| Compound | Space group | System | Method | Result |
|---|---|---|---|---|
| WSi$_{2}$C$_{3}$ | - | slab cut parallel to the (010) plane, about 14 Å thick (on the ordered crystal's own axes), with Ge for the outermost C | HISS | density of electronic states g(E) within roughly 0.2 eV on either side of the Fermi level 0.185 states/eV per atom |
| ScHfRhZn | P4mm | - | HSE | density of electronic states g(E) within roughly 0.2 eV on either side of the Fermi level 0.528 states/eV per atom; ⟨v$_{F}$⟩ 4.575 10⁵ m/s |
| tetragonal CaSc$_{4}$Ga$_{5}$ | #123 | (110)-oriented surface, 9.5 Å film | r2SCAN-L | density of electronic states g(E) within roughly 0.2 eV on either side of the Fermi level 0.612 states/eV per atom |
| Cu8Sn | I4/mmm | (001) surface, 5.6 Å film | HISS | density of electronic states g(E) within roughly 0.2 eV on either side of the Fermi level 0.260 states/eV per atom |
| orthorhombic Ag$_{7}$Al$_{3}$ | #25 | (110)-oriented surface, 9.4 Å film | GGA-PBEsol | density of electronic states g(E) within roughly 0.2 eV on either side of the Fermi level 0.319 states/eV per atom |
| hexagonal La$_{2}$AuZnSi$_{2}$ | #187 | (11$\bar{2}$0)-oriented surface, 6.4 Å film | HSEsol | density of electronic states g(E) within roughly 0.2 eV on either side of the Fermi level 0.407 states/eV per atom |
| IrRh2Pt | R-3m | (11-20) surface, 5.4 Å film | HSE12s | density of electronic states g(E) within roughly 0.2 eV on either side of the Fermi level 1.240 states/eV per atom |
| YPd7Si2 | I4/mmm | (100) surface, 6.0 Å film | r2SCAN+D3(BJ) | density of electronic states g(E) within roughly 0.2 eV on either side of the Fermi level 0.370 states/eV per atom |